First-principles data

GW (G0W0@r2SCAN) predicts that tetragonal Cs2POF5 (I4mm) has a calculated E_g of 7.99 eV.